DFT results

Task: estimate the PBE result for ordered Sn0.75Si0.25O2 (R-3, No. 148) (+2% axial strain in the [11-20] direction) (remark: doubtful).
Answer: directional harmonic mean hole mass ⟨1/mh*⟩⁻¹ 2.234 m_e

Q: What does r2SCAN give for ordered LiTa0.5Nb0.5O3 (Fm-3m, No. 225)?
A: The atomic volume is 12.2 Å³ per atom.

Q: What does MEAM (force field) give for Fe2Ni5 (C2/m, No. 12) (+4.5% biaxial (001) strain at constant perpendicular cell length)?
A: The strain energy is 50.62 meV/atom and the direction-averaged in-plane stress σip (positive for tension) is 14.17 GPa.

Q: What does LDA give for Ti4HfCN4 (R3m) (-1.5% biaxial strain in the (0001) plane)?
A: The cell parameter a is 2.971 Å, the unit-cell edge length c is 37.20 Å, the theoretical density is 7.672 g/cm3, the avg. NN distance rNN is 2.106 Å, the minimum first-shell coordination distance d_min of C is 2.098 Å and the longest center-to-vertex distance in the C coordination polyhedron is 2.101 Å.

Task: estimate the r2SCAN result for TiSi2C3 (P3m1, No. 156).
Answer: directional harmonic mean hole mass ⟨1/mh*⟩⁻¹ 0.553 m_e

Q: What does LDA give for GaAl (R-3m)?
A: The density of electronic states g(E) within roughly 0.2 eV on either side of the Fermi level is 0.392 states/eV per atom and the average Fermi velocity is 14.25 10⁵ m/s.

Q: What does PBEsol give for an isolated sheet of GeSe (+1.5% in-plane biaxial strain)?
A: The strain energy is 3.228 meV/atom and the average in-plane stress (tensile positive) is 0.962 N/m.

Q: What does r2SCAN give for Ti2CuAl (Cmmm, No. 65) (+3.6% axial strain in the [100] direction)?
A: The longest center-to-vertex distance in the Ti coordination polyhedron is 2.850 Å and the average transverse strain is -1.295 %.

Q: What does PBE give for ordered Mg0.2Cd0.8Te (Imm2, No. 44) (+3.6% biaxial (010) strain at constant perpendicular cell length)?
A: The avg. NN distance rNN is 2.904 Å, the minimum first-shell coordination distance d_min of Cd is 2.917 Å and the longest center-to-vertex distance in the Cd coordination polyhedron is 2.949 Å.

Q: What does PBE give for C15 CeMg2 (Fd-3m)?
A: The density of electronic states g(E) within roughly 0.2 eV on either side of the Fermi level is 2.988 states/eV per atom, the degree of spin polarisation around EF is 68.85 % and the highest spin magnetic moment among all atomic sites is 0.795 Bohr magnetons.

Q: What does PBEsol+D3 give for In2GaSb3 (Imm2)?
A: The atomic volume is 32.4 Å³ per atom.

Task: estimate the PBE result for Pb2MgMoO6 (Fm-3m, No. 225).
Answer: directional harmonic mean hole mass ⟨1/mh*⟩⁻¹ 0.467 m_e and energy relative to the I4/m phase 11.14 meV/atom